Crystal & Symmetry & Case & Theory & Remark & Result \\
\hline
C$_8$H$_6$N$_2$O$_2$S$_4$ & P$\bar{1}$ & at 1.5 GPa & HISS & - & calculated minimum direct band gap 2.010 eV; directionally averaged hole effective mass (harmonic mean) 0.616 m0 \\
β-acetonitrile (C$_2$H$_3$N) & - & - & TASK & doubtful & directionally averaged hole effective mass (harmonic mean) 2.238 m0 \\
Al$_8$Ir & I4/mmm & -2.25% (110) biaxial strain, out-of-plane dimension fixed & r²SCAN & - & mean nearest-neighbour distance 2.680 angstrom; smallest first-neighbour distance of aluminum 2.668 angstrom; maximum first-shell Al–neighbour separation r$_{max}$ 2.856 angstrom \\
Ruddlesden-Popper strontium orthotitanate & - & uniaxial [110] strain of +3% & GLLB-SC & - & calculated minimum direct band gap 4.155 eV \\
Cu$_2$Te$_3$ & R$\bar{3}$m & - & r²SCAN & doubtful: it includes the strain energy of another functional's geometry & enthalpy of formation 0.03 eV per atom \\
Al$_2$Ga$_5$InP$_2$As$_6$ & Fmm2 & - & HSE06 & - & calculated minimum direct band gap 1.639 eV \\
B2S3 & P3121 & - & MACE-MPA-0+D3(BJ) (machine-learned potential) & - & lowest optical phonon frequency at Γ (imaginary shown as negative) 51.20 1/cm \\
C$_7$H$_3$ClN$_2$O$_2$ & P$\bar{1}$ & +0.75% biaxial strain parallel to (001) & rVV10 & - & elastic strain energy 0.081 meV atom⁻¹; mean in-plane stress (negative in compression) 0.135 GPa \\
PtIn$_2$ & I4/mcm & - & r²SCAN & - & DOS near E$_F$ (about ±0.4 eV) 0.382 states/eV per atom \\
C$_{12}$H$_4$F$_4$Cl$_2$O$_2$ & P$\bar{1}$ & - & PET-OMat-S+D3(BJ) (machine-learned potential) & doubtful: it relaxed to a cell whose proportions differ from the given one's by over 8%; without LO-TO splitting & maximum zone-center phonon frequency (no LO-TO splitting) 3140 1/cm \\
NbSe$_2$Cl$_2$ & - & nanosheet, in-plane uniaxial ε = +2%, ⊥ shortest lattice translation, other dimensions kept constant & r²SCAN & - & ionization energy 5.50 eV \\
FeAg$_2$SiS$_4$ & Pc & up-up-down-down spin configuration & HSE06 & - & net magnetization 0.00 μB/atom \\
Ga$_3$InCo$_2$Y$_4$ & Cm & uniaxial [010] strain of -1.5% & r²SCAN & - & lattice parameter a 10.91 angstrom; lattice constant b 3.930 angstrom; c-axis lattice parameter 10.75 angstrom; ρ$_{calc}$ 6.296 g cm⁻³; mean nearest-neighbour distance 2.647 angstrom; smallest first-neighbour distance of cobalt 2.401 angstrom \\
MnTa$_2$ & I4/mmm & - & HSE06 & - & calculated bandgap energy 0.00 eV \\
Tl$_2$SrAs$_2$ & R$\bar{3}$m & - & WC & - & DOS near E$_F$ (about ±0.2 eV) 0.068 states/eV per atom \\
Sn$_2$H$_2$Cl$_4$ & P2$_1$/c & at 2 GPa & LDA & doubtful & electron effective mass m* 1.21 m0 \\